Simulation summary

r2SCAN meta-GGA run on orthorhombic Ta2NbN5 (space group Cmcm) finished: G = 104 GPa, Young's modulus (Y) = 274 GPa
r2SCAN meta-GGA run on β-tellurium trioxide finished: G = 116 GPa, Young's modulus (Y) = 259 GPa
r2SCAN+rVV10 run on cubic SrPb3Se4 (space group Pm-3m) finished: G = 29 GPa, Young's modulus (Y) = 73 GPa
r2SCAN meta-GGA run on tetragonal Li3Be2(PO4)F4 (space group P-4) finished: G = 34 GPa, Young's modulus (Y) = 86 GPa